PBE0-D3(BJ) run on gaseous BiMe2(NHtBu) finished: shortest center-to-ligand Bi-C distance = 2.240 Å, max. Bi-C bond length (central atom to ligand) = 2.256 Å, Bi-N bond distance, center to ligand = 2.152 Å, IAO charge on the central Bi = 0.85 e, net atomic charge of the central bismuth atom by Bader partitioning = 1.12 e
PBEsol run on PdAsSe (space group P213), relaxed using the r2SCAN functional finished: ρ₀λ product (constant mean free path approximation) = 16.8 ×10⁻¹⁶ Ω m²
PBEsol at r²SCAN's lattice run on 4H-SiC (space group P63mc), Si on C's site next to Ti on Si's site, 4H polytype, charge -1, Cs but nearly C3v symmetry finished: mean Si–Si distance (defect Si to 3 neighbours) = 2.186 Å
RPBE run on Al-site Cu at the [1-10] symmetric tilt Σ3 (112) grain boundary in CsCl-type RuAl, 0.87 nm² per solute atom (remark: not checked against measurements; a lower, rearranged form isn't counted) finished: Rice-Wang change in work of separation per solute atom, solute at its most stable site on either fracture surface (negative if embrittling) = -0.24 eV
detailed balance with unit sticking on rev-vdW-DF2 run on Cu(111) with adsorbed ZnCl2 (remark: this method missed its lab check on binding energies; some starts fell apart, so it may be short-lived) finished: lg(k_des/s⁻¹) at T = 200 °C = 2.3, lg(k_des/s⁻¹) at T = 300 °C = 4.5, lg(k_des/s⁻¹) at T = 400 °C = 6.0
transition-state theory on HSE06-D3(BJ)//r²SCAN+rVV10 run on a-Al2O3 slab with 7.2 surface OH per nm², Mo(C6H6)2 adsorbed on a full inhibitor layer of bis(dimethylamino)dimethylsilane (bound by SiMe2(NMe2)2 + H* → SiC4H12N* + C2H7N; 1.8 per nm²), 1.11 nm² surface unit cell (remark: not checked against measurements; a structure isn't fully relaxed; one patch of a glass that a learned potential made; the slab has a lower form; with estimated vibrations) finished: molecular desorption activation energy from the local Arrhenius slope at 250 °C = 0.55 eV, 150 °C rate constant for desorption as the intact molecule, as log10(k/s⁻¹) = 9.9, 250 °C rate constant for desorption as the intact molecule, as log10(k/s⁻¹) = 11.1, 350 °C rate constant for desorption as the intact molecule, as log10(k/s⁻¹) = 12.0
PBEsol on r²SCAN geometries run on adsorbate-free W(100), one impact of a neutral 15 eV He atom, incident along the normal, on a line that passes 1.41 Å from W at the top and 1.74 Å from W at the top, slab at 0 K, at the moment of the greatest force on the projectile (remark: not checked against measurements; one trajectory, not a mean) finished: E_pot relative to the resting slab plus the isolated projectile = 13.98 eV
rev-vdW-DF2//r²SCAN+rVV10 run on a-SiO2 slab with 4.1 surface OH per nm², reaction O-H* + MoCl5 → O-MoCl4* + HCl at a full inhibitor layer of (dimethylamino)trimethylsilane (bound by SiMe3(NMe2) + H* → SiC3H9* + C2H7N; 2.8 per nm²), 1.45 nm² surface unit cell (remark: not checked against measurements; one patch of a glass that a learned potential made; the slab has a lower form) finished: reaction energy to the adsorbed products, relative to the separated reactants = 1.54 eV